DFT results

* KI(100)/GaAs(100), lattice match 2: r²SCAN+rVV10 work of separation 0.253 J/m², shortest distance across 2.86 Å, interface dipole -0.934 eV
* P-3m1 PtS2(0001) on Fd-3m Si(111): r²SCAN+rVV10 shortest distance across 2.25 Å
* Zn8TeSe7 [F-43m]: r²SCAN net magnetic moment 0.0 μB per atom
* rhombohedral Al2O3(01-12) on B(01-12): r²SCAN+rVV10 with HSE06 band edges valence offset (film less substrate) -4.79 eV, conduction offset (film less substrate) 1.35 eV
* Zn4SeS3 [I-42m, no. 121]: HSE calculated band gap 3.1 eV
* Sr2NI(0001)/CuInSe2(101): r²SCAN+rVV10 work of separation 0.351 J/m², shortest distance across 2.90 Å, interface dipole -0.383 eV
* CuAlS2(110)/CdF2(110): r²SCAN+rVV10 work of separation 1.49 J/m², shortest distance across 1.76 Å, interface dipole 1.92 eV
* SrGd2O4(001) on Sr3GeO(100): r²SCAN+rVV10 with HSE06 band edges (remark: 4f levels left out) valence offset (film less substrate) -4.37 eV, conduction offset (film less substrate) 0.0627 eV